compound & space group & functional & compression modulus [GPa] \\
\hline
NiCuAl2 & P-6m2 & DFT (PBEsol) & 138 \\
tetragonal LaLu₂Cu & P4mm & DFT-LDA & 55 \\
HfPdCuSn & F-43m & BLYP & 111 \\
rhombohedral CaAl₂TiO₆ & R-3 & PET-OMat-S (machine-learned potential) & 121 \\